First-principles data

When Cs$_2$CdSe$_3$ (Cc) is calculated with r2SCAN+rVV10, the heat of formation is -1.01 eV/atom. When GaTiO$_3$ (P$\bar{3}$1m) (no spin) is calculated with r2SCAN+U, the heat of formation is -2.68 eV/atom. We ran r2SCAN on Mg2MnWN4 (P-1) and found that its heat of formation is -0.81 eV/atom. We ran r2SCAN+rVV10 on Au$_2$Se (P4/nmm) (no spin) and found that its heat of formation is 0.05 eV/atom. We ran r2SCAN+rVV10 on ScS2 (C2/m) and found that its heat of formation is -1.78 eV/atom. When monoclinic MnNH·NH3 (P2_1/c, No. 14) is calculated with r2SCAN+U+rVV10, the heat of formation is -0.35 eV/atom. We ran r2SCAN on CaCuNiTe$_3$ (P4/nmm) and found that its heat of formation is -0.58 eV/atom. We ran r2SCAN+rVV10 on V2O5 (C2/c) and found that its heat of formation is -2.46 eV/atom. When V2O5 (Pmmn) is measured, the formation enthalpy is -373 kcal/mol (298 K).